DFT results

| Crystal | Symmetry | Functional | Basal-plane resistivity due to electron-phonon scattering at 300 K [μΩ-cm] | e-ph resistivity at 300 K (I ∥ c) [μΩ-cm] | Electron-phonon interaction constant lambda | Electronic mean free path ℓ at 300 K [nm] |
|---|---|---|---|---|---|---|
| Zr4Mo | I4/m | DFT-r2SCAN | 76.13 | 59.09 | 1.167 | 1.665 |